Simulation summary

compound & space group & system & theory & remark & result \\
\hline
an antiparallel bilayer of WSi2N4 on MoSi2N4 in AbBcBbA BaAcAaB stacking & - & sites lettered from the bottom, anions in capitals, strained to a common lattice & rev-vdW-DF2 & not checked against measurements; sensitive to the choice of valence shells & interlayer spacing between the facing atomic planes 2.893 Å \\
isolated C⁰–Tl⁰ atom pair & - & lowest-energy state found, ratio of the interatomic potential to the unscreened nuclear repulsion & scalar-relativistic r2SCAN & not checked against measurements; lacks spin-orbit coupling, which matters here & screening function (1.4 Å apart) 0.00153; screening function (1.5 Å apart) 0.000841; screening function (1.6 Å apart) 0.000361; screening function (1.8 Å apart) -0.000324; screening function (2 Å apart) -0.000721 \\
abstraction reaction InF$_{3}$ + CH$_{3}$ → InF$_{2}$ + CH$_{3}$F in the gas phase & - & - & PBE0-D3(BJ)//ωB97X-D3(BJ) & the same calculation in ωB97M-V missed its lab check on activation energies & activation enthalpy at 298 K (from separated reactants, doublet path) 45.1 kJ/mol \\
monoclinic HfO$_{2}$ & P2$_{1}$/c, monoclinic & Si–O complex ($\mathrm{Si_{Hf}}$–$\mathrm{O_{i}}$), lowest-energy structure taken separately for each charge & r²SCAN & not checked against measurements & relaxation volume (charge -2, Fermi level at the valence band top) -0.9 Å³; relaxation volume (charge -2, Fermi level at the conduction band bottom) -2.6 Å³; slope of the formation energy with tensile biaxial strain in the (001) plane (charge -2, Fermi level at the valence band top) 38 meV/%; slope of the formation energy with tensile strain under uniaxial stress along [100] (charge -2, Fermi level at the valence band top) -35 meV/% \\
B2 IrSc & Pm$\bar{3}$m, cubic & DFT-r2SCAN optimised crystal structure & r2SCAN+SOC & - & product ρλ of resistivity and mean free path (constant mean free path) 38.7 ×10⁻¹⁶ Ω m² \\
the gas-phase dissociative electron attachment e⁻ + ZnMe(NSi2H6) → Zn(NSi2H6) + CH3⁻ & - & - & r2SCAN-D4//ωB97X-D3(BJ) & not checked against measurements & thermochemical threshold energy at 0 K 3.18 eV \\
gas-phase reaction e + HfOCl → HfCl + O⁺ + 2e & - & - & r2SCAN-D4//ωB97X-D3(BJ) & not checked against measurements & thermochemical threshold energy at 0 K 21.58 eV \\
InGaZnO$_{4}$ in the amorphous phase & - & O atom (bonded to 4 Zn; 2.61 Å from the defect) at an O vacancy holding one H (charge -1; as H on metal; the missing O was bonded to 1 In, 1 Ga and 2 Zn; nearest metals Ga at 1.7 Å, Zn at 2.0 Å, Zn at 2.4 Å, In at 3.1 Å and Ga at 3.2 Å) & r²SCAN & such values missed their lab check; a learned potential made the glass; it may ionize in a larger cell; metals trap two of the electrons, and in HSE06 such forms are almost never as stable as charge +1 & quadrupole coupling C_Q of ¹⁷O 2.56 MHz; field-gradient asymmetry η 0.52 \\
(121) TB in C54 TiSi$_{2}$ & - & a, b, c in order of increasing length & PBEsol & not checked against measurements & grain boundary energy 1.298 J/m² \\
monoclinic O$_{2}$Zr & - & As on the Zr site ($\mathrm{As_{Zr}}$), charge -2, spin 1/2, about C1 symmetry, nucleus: O with 1 As at 1.85 Å and 2 Zr at 2.04 to 2.19 Å, 1.85 Å from the atom with the most spin & PBEsol on HSE06 geometries & this charge is never the stable one & isotropic ¹⁷O hyperfine coupling a -3.55 MHz; axial ¹⁷O hyperfine coupling b (A∥ = a + 2b) -7.22 MHz; quadrupole coupling eQVzz/h of ¹⁷O -3.72 MHz; net spin on the atom (in its Voronoi cell) 0.059 electrons \\
(10$\bar{1}$4) surface of MgCl$_{2}$ & - & reaction Mg* + Cl* + Hacnac(g) → Mg(acnac)* + HCl(g) (acnac = 4-iminopent-2-en-2-olate) at a top Mg atom (originally bonded to 5 Cl), surface unit cell of 1.56 nm² & HSE06-D3(BJ)//r2SCAN+rVV10 & not checked against measurements & reaction energy of the ligand's uptake 0.11 eV \\
Si$_{3}$W$_{5}$ & I4/mcm, tetragonal & 0.2 at.% Si-rich & RPBE + transition-state theory with r2SCAN vibrations & the same calculation in r2SCAN missed its lab check on diffusion in compounds; leaves out a mechanism that could be faster; a lower path may exist & Arrhenius activation energy at 300 °C of the net-transport (not tracer) diffusivity of W (along c) 2.72 eV; log10 of the net-transport (not tracer) diffusivity of W in cm²/s at 100 °C (along c) -39.3; log10 of the net-transport (not tracer) diffusivity of W in cm²/s at 300 °C (along c) -26.5; log10 of the net-transport (not tracer) diffusivity of W in cm²/s at 400 °C (along c) -22.9 \\